Calculations on a Ga atom (bonded to 4 O; 3.52 Å from the defect) at an O vacancy holding two H (charge +2; as one H on metal and a hydroxyl; the missing O was bonded to 3 Ga; nearest metals Ga at 1.9 Å, Ga at 1.9 Å, Ga at 3.1 Å, Ga at 3.8 Å and Ga at 3.9 Å) in amorphous indium gallium oxide with an atomic In:Ga ratio of 1:5 with r2SCAN (remark: such values missed their lab check; a learned potential made the glass; the sign means little, as η is near 1) yield a quadrupole coupling C_Q of ⁷¹Ga of -18.8 MHz and a field-gradient asymmetry η of 1.